SiMe3(NHSiMe3) adsorbed on bare Ti(0001), coverage 0.84 per nm², intact by vdW-DF2 (remark: at best metastable, as a reacted form is lower in r2SCAN+rVV10) → shortest bond length between an N atom of the adsorbate and an Ti atom of the surface 2.52 Å